Pb₄SSeTe₂ (C2/m) / PET-MAD-S 1.6 (machine-learned potential) (remark: without LO-TO splitting) / top optical phonon 160 cm⁻¹
CuCoRu₂ (P6̄m2) / PET-OMat-S (machine-learned potential) (remark: without LO-TO splitting) / top optical phonon 283 cm⁻¹
NbRuO₄ (I4₁md) / PBEsol (remark: doubtful; without LO-TO splitting) / top optical phonon 804 cm⁻¹
Al₅Cu₂NiIr₂ (Amm2) / PBEsol (remark: without LO-TO splitting) / top optical phonon 364 cm⁻¹
AgCu5Zn4 (P4/mmm) / SevenNet-0 (machine-learned potential) (remark: without LO-TO splitting) / top optical phonon 181 cm⁻¹
Ti₂Se₃ (P2₁/m) / PBEsol (remark: without LO-TO splitting) / top optical phonon 323 cm⁻¹
ZnCo₂V₂ (P4/mbm) / r²SCAN (remark: without LO-TO splitting) / top optical phonon 331 cm⁻¹
Cu4Zn3Al2 (P-3m1) / PET-OMat-S (machine-learned potential) (remark: without LO-TO splitting) / top optical phonon 274 cm⁻¹
Y6Al2N (Fm-3m) / PET-MAD-S 1.6 (machine-learned potential) (remark: without LO-TO splitting) / top optical phonon 441 cm⁻¹
Ge₄SeTe₃ (P2/c) / PET-OMat-S (machine-learned potential) (remark: without LO-TO splitting) / top optical phonon 182 cm⁻¹
HfNi3Ge2 (P63/mmc) / PBEsol (remark: without LO-TO splitting) / top optical phonon 262 cm⁻¹
Ni₅PdPt₄ (P4/mmm) / EAM (force field) (remark: without LO-TO splitting) / top optical phonon 249 cm⁻¹
AlAgCo₂ (P6̄m2) / EAM (force field) (remark: without LO-TO splitting) / top optical phonon 299 cm⁻¹
Ag₂B₂SSe₃ (C2) / PET-MAD-S 1.6 (machine-learned potential) (remark: without LO-TO splitting) / top optical phonon 620 cm⁻¹
AlCuMg₂ (P4mm) / PBEsol (remark: without LO-TO splitting) / top optical phonon 258 cm⁻¹
K₂RbI₃ (Immm) / PBEsol (remark: without LO-TO splitting) / top optical phonon 108 cm⁻¹
RhCuSrSb₂ (P4/nmm) / PBEsol (remark: without LO-TO splitting) / top optical phonon 217 cm⁻¹
CuPd₂Fe (I4/mmm) / PET-OMat-S (machine-learned potential) (remark: without LO-TO splitting) / top optical phonon 222 cm⁻¹
InAg₂Mg₂ (P4/mbm) / PBEsol (remark: without LO-TO splitting) / top optical phonon 253 cm⁻¹
CuRh₃Ti₂ (P3̄m1) / PET-OMat-S (machine-learned potential) (remark: without LO-TO splitting) / top optical phonon 265 cm⁻¹
RuLaMg (P6̄2m) / PBEsol (remark: without LO-TO splitting) / top optical phonon 310 cm⁻¹
Ga₅Hf₂ (P4/mbm) / PBEsol (remark: without LO-TO splitting) / top optical phonon 229 cm⁻¹
Ru₂VNb (P4/mmm) / PET-MAD-S 1.6 (machine-learned potential) (remark: without LO-TO splitting) / top optical phonon 291 cm⁻¹
SnAuPdSb (P3m1) / PBEsol (remark: without LO-TO splitting) / top optical phonon 188 cm⁻¹
Mg2Rh (P-62m) / PBEsol (remark: without LO-TO splitting) / top optical phonon 347 cm⁻¹
ZrSnS4 (P21) / PET-OMAD-S (machine-learned potential) (remark: without LO-TO splitting) / top optical phonon 364 cm⁻¹
Mg₈SiSn₃ (Pm3̄m) / LDA (remark: without LO-TO splitting) / top optical phonon 298 cm⁻¹
Cu5Al2Si (I4/mmm) / MACE-MPA-0 (machine-learned potential) (remark: without LO-TO splitting) / top optical phonon 366 cm⁻¹
Bi₂Zr₆Mg (P6̄2m) / PBEsol (remark: without LO-TO splitting) / top optical phonon 391 cm⁻¹
Rb2NiH4 (I4/mmm) / GAM (remark: without LO-TO splitting) / top optical phonon 1684 cm⁻¹
In₂Mg (C2/c) / PBEsol (remark: without LO-TO splitting) / top optical phonon 192 cm⁻¹
ScTe₄ (P4/mcc) / PBEsol (remark: without LO-TO splitting) / top optical phonon 238 cm⁻¹